According to transition-state theory on r2SCAN-D4//PBE0-D3(BJ), the gas-phase reaction GeI4 + H2S → GeI3(SH) + HI (remark: not checked against measurements; the barrier from the reactants' complex may be much higher) has a log10 of the pseudo-first-order rate coefficient (s⁻¹) at 200 °C under 100 Pa of the co-reactant of -9.5, a log10 of the pseudo-first-order rate coefficient (s⁻¹) at 300 °C under 100 Pa of the co-reactant of -7.3 and a log10 of the pseudo-first-order rate coefficient (s⁻¹) at 400 °C under 100 Pa of the co-reactant of -5.7. At the PBEsol on r2SCAN+rVV10 geometries level, a freestanding HfO2 membrane with (011) faces and 8 cation layers, derived from the polar oIII polymorph (Pca2_1) (c as polar axis, F⁻ bound to the positive polar surface and F on O sites of the negative one, areal density 2 per 37 Å² each) (remark: not checked against measurements; it may have no barrier to the lower form; only metastable) shows an electron potential energy in vacuum outside the positive polar surface minus that outside the negative one of 0.31 eV. At the DFT (r2SCAN) level, ZrO2 (polar orthorhombic, No. 29) doped with Sc and Ta on 12.5% and 12.5% of the cation sites respectively (cell relaxed to zero stress, single Zr24Sc4Ta4O64 SQS, lowest-energy polarization inversion path found with no imposed uniformity, 32 f.u.) (remark: not checked against measurements; the saddle is unconfirmed) shows an energy barrier for polarization reversal of 41.5 meV per formula unit. At the ωB97M-V//ωB97X-D3(BJ) level, YOCl → YO + Cl (gas phase) (remark: not checked against measurements) shows a bond dissociation energy at 0 K of 4.79 eV. According to r2SCAN ΔSCF, a Ga atom (neighbours O at 1.80, 1.84, 1.86 and 1.89 Å; nearest metal Ga at 2.84 Å) in amorphous In-Ga-Zn oxide (In:Ga:Zn = 1:3:2) (defect-free, quenched sample 3) (remark: not checked against measurements; a learned potential made the glass) has a Ga 2p XPS binding energy shift vs. the mean over Ga atoms in the defect-free film of 0.13 eV. According to ωB97M-V/C-PCM//B3LYP-D4, the breaking of the Ga-P bond in a cluster model of GaP, GaCl2(H2O)-PH2, on reaction with OH⁻ in the aqueous phase (with 3 extra water molecules treated explicitly, 1 mol L⁻¹ etchant, via hydrolysis) (remark: this method missed its lab check; the metal has fewer neighbors than in many solids, so may react far more easily than its film; the metal may hold too few waters; ωB97M-V's barriers on metals are below measured ones) has a ΔG‡ at 25 °C (maximum rise in G from the reactants or any prior minimum) of 106.1 kJ mol⁻¹ and a lg(k/s⁻¹) per bond from Eyring theory at 25 °C and c(etchant) = 1 mol/L of -5.8. At the ωB97M-V/SMD//B3LYP-D4 level, the reaction of Si(NH2)3–N(CH3)2 (model compound for SiCN) with HF and the H3O⁺ ion that cleaves the Si–N linkage in water (3 additional explicit water molecules, 1 M preassociated etchant, associative pathway) (remark: this method missed its lab check; the change with temperature is unreliable; probably overstates the barrier, as another protonated group would leave first; ωB97M-V's Si-N barriers are far below those from measured etch rates) shows a ΔG‡ at 80 °C (maximum rise in G from the reactants or any prior minimum) of 43.6 kJ mol⁻¹ and a log₁₀(k_TST/s⁻¹) per bond (80 °C, [preassociated etchant] = 1 M) of 6.4. At the transition-state theory on ωB97M-V//r2SCAN+rVV10 level, the reaction Si-H* + SiMe3(NMe2) → Si-SiMe3* + HNMe2 (SiMe3(NMe2) = (dimethylamino)trimethylsilane) on α-cristobalite SiO2(101) with a surface Si-H density of 4.9 nm⁻² (10 Pa gas pressure, 1.63 nm² cell) (remark: r2SCAN+rVV10 missed its lab check on sticking probabilities; with estimated vibrations) shows a log10 of the first-order rate constant for reaction of the adsorbed species, in s⁻¹, at 250 °C of -8.9.